According to GGA-PBEsol, a (001)-oriented alpha-Al surface (8.0 Å thick film) has a work function of 4.31 eV. In experiments on it, the work function is 4.41 eV (fcc, (001) face). At the GGA-PBEsol level, substitutional indium on the manganese site (In_Mn) in a sheet of MnNiCl₄ (doped with 25% indium) shows a work function of 5.24 eV. According to GGA-PBE, the (100) surface of CoNiSi2 [P21] (8.8 Å film) has a work function of 4.96 eV. At the revPBE+D3(BJ) level, a (110)-oriented rock-salt InN surface (8.2 Å thick film) shows a work function of 4.35 eV. According to RPBE+D3, a (110)-oriented AuLiGa surface [F4̄3m] (6.4 Å thick film) has a work function of 3.41 eV. At the r²SCAN level, a (100)-oriented TiSi surface [Cmmm] (9.0 Å thick film) shows a work function of 3.89 eV. According to GGA-PBE, a (100)-oriented PtNiGeSi surface [Pmn2₁] (7.1 Å thick film) has a work function of 4.70 eV. At the PBE+SOC level, a (110) surface slab of MgRh (~11 Å thick) shows a work function of 4.25 eV. According to RPBE, the (0001) surface of LiAg2 [P-3m1] (13.7 Å film) has a work function of 3.81 eV. According to rev-vdW-DF2, the (001) surface of ε-FeSi [P213] (8.8 Å film) (remark: doubtful) has a work function of 4.78 eV. According to PBEsol+D3(BJ), a 2D slab of SbInSeTe₂ [R3m] (3 monolayers) (remark: doubtful) has a work function of 4.31 eV. At the GGA-PBE level, a (100)-oriented TaAs₂ surface [C2/m] (8.1 Å thick film) shows a work function of 4.67 eV.